Computed values

[DFT (r2SCAN)] amorphous Ga-Zn oxide (Ga:Zn = 5:1), Ga atom (bonded to 5 O; 2.95 Å from the defect) at interstitial H (charge -1; as a hydroxyl; nearest metals Ga at 2.5 Å, Zn at 2.6 Å, Ga at 2.7 Å, Zn at 2.8 Å and Ga at 3.0 Å) (remark: such values missed their lab check; a learned potential made the glass; metals trap two of the electrons): C_Q(⁷¹Ga) = -22.3 MHz, EFG asymmetry parameter η = 0.33